amorphous InGaZnO₄ quenched at 270 K/ps, O atom (bonded to 1 In, 1 Ga and 2 Zn at 1.93 to 2.19 Å), quenched structure 1, no defects
functional: HSE06 on r2SCAN geometries
remark: such values missed their lab check; a learned potential made the glass
C_Q(¹⁷O): 1.37 MHz

2×2 Al adatom structure of clean AlN(000-1), reaction SiH4(g) → SiH3* + H* (dissociative adsorption; SiH3 goes to the Al adatom and H to the N rest atom) at an adatom and the nearest rest atom (bare Al and bare N), 1.00 nm² surface cell
functional: transition-state theory on rev-vdW-DF2//r2SCAN+rVV10
remark: r2SCAN+rVV10 missed its lab check on barriers; a lower path may exist
common logarithm of the barrier-crossing frequency per free site, in s⁻¹, from the gas at 1 Torr and 1600 °C: 4.6

W adatom on free-standing h-BN monolayer with one 90°-rotated bond (Stone-Wales defect), at its adsorption site for approach from above, sheet supercell of 72 atoms
functional: HSE06+rVV10 on r2SCAN+rVV10 geometries
remark: the atom heals the defect
energy of the highest occupied state referenced to the atom-side vacuum level: -4.80 eV
E_LUMO − E_vac (atom side): -2.57 eV

SiH₃SiHSiH₃* → SiH₃SiH* + SiH₃* step on the Ni-terminated (100) facet of δ-Ni₂Si, indexed with b < a < c
functional: RPBE//rev-vdW-DF2
remark: a bond is so stretched that an adsorbate may be little more than its pieces; the barrier may be too low, as DFT didn't follow the whole path; only an estimate, as no saddle converged
Ea from the adsorbed reactant: 0.56 eV

α-cristobalite SiO2(101) with 4.9 single silanols per nm², C atom (in C2H5Al; bonded to 2 H and Al) of the adsorbed product of the step O-AlMe2* + H → O-AlMe(CH2)* + H2 (earlier: AlMe3 monomer binds at O-H and loses Me as CH4), coverage 0.61 per nm²
functional: HSE06 ΔSCF on r2SCAN+rVV10 geometries
remark: its lab check passed, but had no case like this; the product may have lower forms; less sure, as electrons probably drifted into a level that the hole pulls down; about the mean of a spin-split line
C 1s core ionization energy (relative to the vacuum level of the surface with no adsorbate, calibrated using one experimental peak): 289.91 eV

gaseous InH2(NHtBu)
functional: PBE0-D3(BJ)
dipole moment μ: 0.54 D
E_HOMO: -6.38 eV
calculated energy difference between the LUMO and the HOMO: 5.25 eV
zero-point vibrational correction: 392.8 kJ mol⁻¹
entropy at 298 K and standard pressure: 394 J/(mol K)
harmonic frequency of the strongest IR band: 1833 1/cm

Cu (space group Fm-3m), triaxial tension, σ1 = σ2 = σ3
functional: r²SCAN
elastic strain energy per atom at an average linear strain of 0.8%: 3.3 meV/atom
elastic strain energy per atom at an average linear strain of 2%: 19.2 meV/atom
elastic strain energy per atom at an average linear strain of 4%: 70.6 meV/atom
elastic strain energy per atom at an average linear strain of 6%: 146.4 meV/atom
elastic strain energy per atom at an average linear strain of 8%: 241.1 meV/atom
elastic strain energy per atom at an average linear strain of 10%: 349.9 meV/atom

pristine TiN(100), reaction thiophene → C4H4S* (with its ring open), in-plane cell area 1.16 nm², pressure of the gas 10 Pa
functional: transition-state theory on optB88-vdW//r2SCAN+rVV10
remark: r2SCAN+rVV10 missed its lab check on sticking probabilities
kB T² d ln k/dT for the reaction from the adsorbed state at 250 °C: 0.78 eV
log10[k(250 °C)/s⁻¹] for the adsorbed precursor state reacting: 6.2
log kb (base 10, backward reaction, s⁻¹) at 250 °C: 8.5
log10 of forward reaction events per site per second at 250 °C, disregarding the reverse reaction: 2.2

a free-standing (101) film of 12 cation layers cut from polar orthorhombic (Pca21) HfO2, polar axis c, bare
functional: r2SCAN on r2SCAN+rVV10 geometries
remark: not checked against measurements; it may have no barrier to the lower form; only metastable
vacuum level difference between the polar faces (positive minus negative): -4.12 eV

clean (110) facet of Mo, MoCl5 adsorbed on a full inhibitor layer of butanal (bound by butanal → C4H7O* + ½ H2; 5.9 per nm²), 1.54 nm² supercell
functional: transition-state theory on optB88-vdW//r2SCAN+rVV10
remark: not checked against measurements; each molecule is taken to wait as the bound ion; it binds more strongly between the inhibitors; the adsorbed precursor is ionized, so this holds only at about one per cell; with estimated vibrations
Arrhenius Ea for molecular desorption at 400 °C: 1.42 eV
decadic logarithm of the molecular desorption rate constant in s⁻¹ at 250 °C: 3.1
decadic logarithm of the molecular desorption rate constant in s⁻¹ at 400 °C: 6.2
decadic logarithm of the molecular desorption rate constant in s⁻¹ at 550 °C: 8.1

SiH₂F⁻(g) → SiHF⁻(g) + H(g)
functional: ωB97M-V//ωB97X-D3(BJ)
remark: not checked against measurements
0 K dissociation energy: 3.24 eV

pair of neutral B and Zr atoms in vacuum, lowest electronic state found, classical scattering, repulsive part of the potential, vs. center-of-mass energy
functional: scalar-relativistic Hartree-Fock
remark: not checked against measurements
transport cross section at 100 eV: 2.42 Å²
transport cross section at 300 eV: 1.36 Å²
transport cross section at 1000 eV: 0.604 Å²
transport cross section at 3000 eV: 0.253 Å²

H⁻ formation from gaseous C₂F₅CH₂OH by electron-induced ion-pair dissociation, leaving a rearranged CF₃CF₂CH₂O⁺ fragment, parent molecule: 2,2,3,3,3-pentafluoro-1-propanol
functional: PBE0-D3(BJ)//ωB97X-D3(BJ)
remark: not checked against measurements
thermodynamic threshold energy at 0 K: 11.65 eV

WSi2, step along [3-31] on the (110) surface, C11b structure, unreconstructed, one layer high, from the vicinal (4 3 -3) surface with terraces 7.9 Å wide
functional: LDA on rescaled PBEsol geometries
remark: such dipoles came out smaller than the few measured ones
step dipole moment per repeat unit (positive when it reduces the work function): 0.058 D

polar tetragonal (P4mm) PbTiO₃(001) slab between the (001) faces of two short-circuited platinum electrodes, 17 cation planes thick, ending in PbO, fcc Pt strained to fit the film, abrupt single-domain model, with La in place of all the outermost cations at its top interface, at the bottom electrode
functional: PBEsol on r2SCAN+rVV10 geometries
remark: the same calculation in r2SCAN+rVV10 missed its lab check; carriers spilled into the film in r2SCAN+rVV10, so barriers and fields reflect a pinned band edge, not the interface; a band edge is near the Fermi level in r2SCAN+rVV10, so carriers may spill into the film; includes any change in the interface's bonding
change in electron Schottky barrier height on polarization reversal (P away from minus toward the electrode): 0.16 eV

unpassivated Ru(0001) surface, reaction AlCl3 → AlCl2* + Cl* (dissociative adsorption), 1.01 nm² surface cell
functional: rev-vdW-DF2//r2SCAN+rVV10
remark: not checked against measurements
energy of adsorption before reaction, with negative values for bound states: -2.28 eV
ΔE_rxn from the separated reactants to the product: -2.57 eV
reaction energy at the most stable site found, from separated reactants to product: -2.64 eV

aqueous conversion of [Sn(C5H7O2)(H2O)2]⁺ (distorted seesaw, singlet, ligand bound by 2 carbonyl O) to [Sn(C5H7O2)(H2O)3]⁺ (square pyramidal, singlet, ligand bound by 2 carbonyl O), balanced by liquid water; ligand, in any protonation state: acetylacetonate
functional: LC-ωPBE-D3(BJ)/SMD//B3LYP-D4 with no outer waters
remark: not checked against measurements
standard Gibbs free energy change at 25 °C: 20.6 kJ mol⁻¹

H₂O adsorbed on hydroxylated hexagonal La₂O₃(0001) with 10.0 OH per nm², intact molecule, surface coverage 0.83 nm^-2
functional: RPA+rSE@PBEsol//r2SCAN+rVV10
remark: not checked against measurements; one of several forms of this termination; the surface is metastable, as it has a lower form
E_ads (negative for stable adsorption): -0.86 eV

Al on Ta's site in amorphous Ta36Si14N50, mean over sites
functional: r²SCAN
remark: not checked against measurements; a learned potential made the glass; some hops don't start from their lowest state; only 1 site gave a value; sites were chosen for an easy hop of the host's atom
binding energy with an adjacent tantalum vacancy, positive when binding is favorable: -0.48 eV
migration barrier into a neighboring Ta vacancy: 0.19 eV
Q − Q_self for the vacancy hop, with Ta as the self-diffusing atom (barrier difference less binding): -0.34 eV

the reaction Al(C2H5)(MeCp)* → Al(MeCp)* + C2H5* on Al/Sc-terminated Al3Sc(111)
functional: harmonic transition-state theory on rev-vdW-DF2
remark: this method missed its lab check on barriers
lg(k_fwd/s⁻¹) at 200 °C: 5.9
lg(k_fwd/s⁻¹) at 300 °C: 7.0
lg(k_fwd/s⁻¹) at 400 °C: 7.8
common logarithm of the rate constant of the back reaction in s⁻¹ per site, at 300 °C and unit coverages: 6.0

polar orthorhombic (Pca21) Hf₀.₅Zr₀.₅O₂ with Ca on 3.12% of the cation sites and compensating vacancies on 1.56% of the O sites, zero external stress, single Zr₁₆Hf₁₅CaO₆₃ SQS cell, concerted ferroelectric switching via tetragonal geometry
functional: HSE06 on r2SCAN+rVV10 geometries
calculated VBM–CBM gap (at the transition state): 5.5 eV

bare β-Ga2O3(010), reaction Ga* + MoF6(g) → [1 Mo in Ga's place, with 3 F adsorbed]* + GaF3(g) at a top Ga atom (originally bonded to 3 O), 1.37 nm² cell
functional: HSE06-D3(BJ)//r2SCAN+rVV10
remark: not checked against measurements; the surface is metastable, as it has a lower form
energy change of the conversion reaction: -4.37 eV

fluorinated α-Al₂O₃(0001) (15.3 bridging F/nm²) with adsorbed BCl₃, intact molecule, surface coverage 0.73 nm^-2
functional: r2SCAN+rVV10
net atoms-in-molecules (Bader) charge on the adsorbate: 0.02 e
ΔE_vac on adsorption: 0.00 eV

W (space group Im-3m), compressed along the [100] axis, cell otherwise free to relax
functional: r²SCAN
remark: not checked against measurements
first-peak true compressive stress of the perfect crystal: 51.6 GPa
engineering compression strain ε_peak corresponding to the peak stress: 10.9 %
ideal strength normalized by Young's modulus: 0.112

Co on Hf's site in free-standing monolayer 1T-HfS2
functional: dielectric-dependent range-separated hybrid r2SCAN
remark: the defect holds the carrier little better than the perfect sheet does; a charge is only barely stable; such values missed their lab check
ε(2+/+) − Ev: 0.21 eV
Ec − ε(2+/+): 2.85 eV
vacuum-referenced (+2/+1) charge transition level: -7.29 eV

gaseous TiF2(NMe2)2⁺, doublet, cation of: bis(dimethylamido)difluorotitanium
functional: ωB97X-D3(BJ)
Hirshfeld atomic charge of Ti: 0.72 e
Hirshfeld (stockholder) charge of each F atom: -0.21 e
least positive Hirshfeld partial charge on a dimethylamido (NMe2) ligand: 0.25 e
maximum Hirshfeld charge among the dimethylamido ligands: 0.44 e
integrated spin density on the Ti atom (Hirshfeld partitioning): -0.18
Hirshfeld ρs per F atom: 0.00

β-Si3N4(0001) with 6.0 NH2 and 6.0 NH per nm², etch step (*N)2SiF2 + HCOOH(g) → (*N)SiF2(OCHO) + *NH (HCOOH breaking the Si-N back bond; once the site has reacted with 1 HF; the site also has a dative bond to *NH2), 1.50 nm² cell
functional: transition-state theory on RPBE//r2SCAN+rVV10
remark: r2SCAN+rVV10 missed its lab check on barriers
log10 of the elementary-step rate per free surface site in s⁻¹ from the gas at p = 1 Torr and T = 250 °C: -40.6
log10 of the elementary-step rate per free surface site in s⁻¹ from the gas at p = 1 Torr and T = 600 °C: -24.6
log10(k/s⁻¹) for barrier crossing from the adsorbed state at 25 °C: -61.6
log10(k/s⁻¹) for barrier crossing from the adsorbed state at 250 °C: -30.4

gas-phase dissociation BMeCl⁺ → BMe⁺ + Cl
functional: ωB97M-V//ωB97X-D3(BJ)
remark: not checked against measurements
0 K dissociation energy: 6.26 eV

a single Al adatom on Al(110)
functional: transition-state theory on RPBE with r2SCAN+rVV10's prefactor
remark: the same calculation in r2SCAN+rVV10 missed its lab check on barriers; the prefactor is assumed, and may be tenfold off
exchange rate per path with a surface atom at 25 °C: 5300 s⁻¹
exchange rate per path with a surface atom at 100 °C: 330000 s⁻¹
exchange rate per path with a surface atom at 250 °C: 3.7e+07 s⁻¹
exchange rate per path with a surface atom at 400 °C: 5.1e+08 s⁻¹

added copper atom in amorphous SiOₓ at x = 1.75, lowest-energy site per supercell, averaged over supercells
functional: r2SCAN+rVV10 on r2SCAN geometries
remark: not checked against measurements; the glass is a bond-switching model; charge or spin leaves the guest in some cells; inside a band
ε(2+/+) − Ev: -0.71 eV

gas-phase dissociative ionization e⁻ + AlMe2(OSiH3) → AlMe(OSiH3) + CH3⁺ + 2 e⁻
functional: B2GP-PLYP-D3(BJ)//ωB97X-D3(BJ)
remark: not checked against measurements
thermodynamic threshold energy at 0 K: 13.22 eV

gas-phase reaction Cd(OMe)2 → Cd(OMe) + OMe
functional: a collision-limit estimate on r2SCAN-D4//PBE0-D3(BJ)
remark: not checked against measurements
upper bound on log10(k∞/s⁻¹) at 200 °C: -8.7
upper bound on log10(k∞/s⁻¹) at 300 °C: -3.9
upper bound on log10(k∞/s⁻¹) at 400 °C: -0.6